Simulation summary

- trigonal Zr2TiVS8 [#164], neutral titanium on the zirconium site, 36-atom cell, from the pure elements: r²SCAN+D3(BJ) (remark: doubtful: the cells may differ in a second way, such as a distortion that only some of them made, so their differences needn't come from the stated change) formation energy 0.66 eV
- cubic NbFeCo4 [#216], neutral niobium on the iron site, 24-atom cell, from the pure elements: OFR2 (remark: doubtful: it includes the strain energy of another functional's geometry) formation energy -0.06 eV